Simulation summary

Within SCAN+rVV10, the V(Te)⁰ defect (next to 1 Mo and 2 Zr) in a sheet of ZrMo2Se4Te2 (27-atom simulation cell) is found to have a density of electronic states g(E) within roughly 0.4 eV on either side of the Fermi level of 0.394 states/eV per atom.